Calculated properties

At the r2SCAN+rVV10 level, monoclinic HfO2(-111) bearing 2.3 terminal and 2.3 bridging OH groups per nm², after uptake of 4.6 HF per nm² (1.31 nm² cell) (remark: a rebuilt layer, which a real surface needn't reach) shows an initial-state mean Bader charge of the surface hafnium atoms that go on to bond 1 added F of 2.72 e, a Q_Bader (mean, after modification) of surface Hf bonded to 1 added F of 2.74 e, an initial mean bond distance to back-bonded O neighbors, intact bonds, for surface Hf that takes up 1 added F of 2.147 Å and an avg. Hf-O back bond length, modified surface, intact bonds, surface Hf with 1 added F of 2.138 Å.
At the r2SCAN+rVV10 level, AlN(10-10), with one F on each top Al and one H on each top N, after adsorbing 8.6 HF per nm² (0.93 nm² cell) (remark: a rebuilt layer, which a real surface needn't reach) shows an initial-state mean Bader charge of the surface nitrogen atoms that go on to bond 1 added H of -2.49 e, a Q_Bader (mean, after modification) of surface N bonded to 1 added H of -2.08 e, an initial mean bond distance to back-bonded Al neighbors, intact bonds, for surface N that takes up 1 added H of 1.881 Å and an avg. N-Al back bond length, modified surface, intact bonds, surface N with 1 added H of 1.905 Å.
At the r2SCAN+rVV10 level, restructured a-SiO2 with F after adsorption of 1.4 HF molecules per nm² (1.45 nm² cell) (remark: a rebuilt layer, which a real surface needn't reach; one patch of a glass that a learned potential made) shows an initial-state mean Bader charge of the surface oxygen atoms that go on to bond 1 added H of -1.68 e, a Q_Bader (mean, after modification) of surface O bonded to 1 added H of -1.45 e, an initial mean bond distance to back-bonded Si neighbors, intact bonds, for surface O that takes up 1 added H of 1.627 Å and an avg. O-Si back bond length, modified surface, intact bonds, surface O with 1 added H of 1.612 Å.
According to r2SCAN+rVV10, a rearranged form of amorphous Si3N4 with F and NH, after replacing 3.4 N per nm² by 3 F each (1.16 nm² cell) (remark: a rebuilt layer, which a real surface needn't reach; one patch of a glass that a learned potential made) has an average Bader charge before modification on lifted surface Si bonded to 3 added F of 3.19 e and a mean Bader charge after the modification, lifted surface Si bonded to 3 F of the added atoms of 3.35 e.
According to r2SCAN+rVV10, fluorinated (0001)-oriented α-phase Al2O3 with 15.3 bridging F nm⁻², loaded with 2.9 HF nm⁻² (1.37 nm² cell) (remark: a rebuilt layer, which a real surface needn't reach) has an initial-state mean Bader charge of the surface aluminum atoms that go on to bond 1 added F of 2.60 e, a Q_Bader (mean, after modification) of surface Al bonded to 1 added F of 2.61 e, a mean interatomic distance prior to modification along the retained back-bonds to F and O neighbours, for surface Al later bound to 1 newly introduced F of 1.900 Å and a post-modification mean length of intact back-bonds to F and O at surface Al sites with 1 added F of 1.874 Å.
At the r2SCAN+rVV10 level, a Si(100)-(2×1) slab with one H per dimer atom, after 2.5 HCl molecules per nm² are adsorbed (1.18 nm² cell) (remark: a rebuilt layer, which a real surface needn't reach) shows an average Bader charge before modification on lifted surface Si bonded to 2 added Cl of 0.68 e.